Computed values

CoSn2 (space group I4/mcm), Ti substituting for Sn, 1 in 16
functional: HSE06 hybrid DFT
density of states N(E) averaged over approximately EF ± 0.4 eV: 0.337 states/eV per atom

ordered In2.5Ga0.5S4 (space group #82), neutral H interstitial, 28-atom simulation cell
functional: r2SCAN meta-GGA
density of states N(E) averaged over approximately EF ± 0.4 eV: 0.217 states/eV per atom

Ba6Mg5Ag (space group #65)
functional: r2SCAN meta-GGA
density of states N(E) averaged over approximately EF ± 0.4 eV: 0.919 states/eV per atom

YAu2Al4Si (space group #129), Pt replacing Au (5-fold site), 1/8 substitution
functional: HSE06 hybrid DFT
density of states N(E) averaged over approximately EF ± 0.4 eV: 0.202 states/eV per atom